Computed values

When a neutral Pd vacancy in PdAu2In (P4/mmm) (32-atom cell) is calculated with r²SCAN, the average DOS within approximately ±0.4 eV of the Fermi level is 0.368 states/eV per atom.

We ran r²SCAN on CaLa$_2$Ag$_2$Al$_7$ (R3m) and found that its average DOS within approximately ±0.4 eV of the Fermi level is 0.402 states/eV per atom and its mixing energy relative to Ca$_3$Ag$_2$Al$_7$ and La$_3$Ag$_2$Al$_7$ in the R-3m structure is 4.297 meV/atom.

We ran r2SCAN+D3(BJ)-ATM on a neutral Ca vacancy (12-fold site) in Ca3Pt2Rh2Ge4 (Immm) (33-atom cell) and found that its average DOS within approximately ±0.4 eV of the Fermi level is 0.382 states/eV per atom.

When neutral B in an interstitial position ($\mathrm{B_{i}}$) in La$_2$Zn$_4$SnGe$_3$ (P-4m2) (supercell of 30 atoms) is calculated with r2SCAN+D3(BJ)-ATM+SOC, the average DOS within approximately ±0.4 eV of the Fermi level is 0.286 states/eV per atom.

We ran r2SCAN-L on a Ta-on-Hf substitution (TaHf) in HfRhPtAl (I-4m2) (on 1 of 8 sublattice sites) and found that its average DOS within approximately ±0.4 eV of the Fermi level is 0.461 states/eV per atom.

We ran HSEsol on a neutral Ti vacancy in AgNTi2Zr (P4/mmm) (30-atom cell) and found that its average DOS within approximately ±0.4 eV of the Fermi level is 0.529 states/eV per atom.

When a Li-on-Mg substitution (LiMg) in Mg$_4$NiCu (P4/mcc) (12.5% Li doping) is calculated with rev-vdW-DF2, the average DOS within approximately ±0.4 eV of the Fermi level is 0.390 states/eV per atom.

We ran HSE12s on Ca$_3$Ta$_3$WN$_8$ (R-3m) and found that its average DOS within approximately ±0.4 eV of the Fermi level is 0.312 states/eV per atom.

We ran rev-vdW-DF2 on MgAu$_5$Al (P4/mmm) and found that its average DOS within approximately ±0.4 eV of the Fermi level is 0.287 states/eV per atom.

We ran PBEsol on a neutral vacancy on the Ti sublattice ($\mathrm{v_{Ti}}$) (14-fold site) in Ti$_6$V$_7$ (R-3m) (supercell of 52 atoms) and found that its average DOS within approximately ±0.4 eV of the Fermi level is 1.752 states/eV per atom.

When a neutral vacancy on the Ag sublattice (VAg) in Pd$_5$Ag$_4$ (I4/mmm) (supercell of 27 atoms) is calculated with TM, the average DOS within approximately ±0.4 eV of the Fermi level is 0.768 states/eV per atom.

When Ba2IrO4 (I4/mmm) is calculated with LDA, the average DOS within approximately ±0.4 eV of the Fermi level is 0.494 states/eV per atom.

We ran r²SCAN on Mg4PdAg2 (R-3m) and found that its average DOS within approximately ±0.4 eV of the Fermi level is 0.311 states/eV per atom.

We ran mBEEF on a Cd-on-Mg substitution (CdMg) in YbMgSi (Pnma) (on 1 of 8 sublattice sites) and found that its average DOS within approximately ±0.4 eV of the Fermi level is 0.087 states/eV per atom.

When a neutral Hf-on-Co antisite in Co2HfCSi (Cmcm) (30-atom cell) is calculated with HSE06, the average DOS within approximately ±0.4 eV of the Fermi level is 0.417 states/eV per atom.

When a Pt-on-Pd substitution (PtPd) in SrCa$_2$YPd (P2/m) (on 1 of 6 sublattice sites) is calculated with PBEsol, the average DOS within approximately ±0.4 eV of the Fermi level is 0.857 states/eV per atom.